{"compound": "freestanding Hf₀.₅Zr₀.₅O₂ membrane with (100) faces and 6 cation layers, derived from the polar oIII polymorph (Pca2_1)", "system": "P along the c axis, layer-ordered Hf/Zr with one cation species per plane, (1×2) in-plane cell, bare surfaces, 2 Lu on Hf sites and 1 O vacancy per 51 Å², dopants at the film centre", "method": "LDA on r2SCAN+rVV10 geometries", "remark": "not checked against measurements; includes a rearrangement of a face", "solution energy (taking up bixbyite Lu2O3 and giving off monoclinic HfO2) [eV per Lu]": 0.403}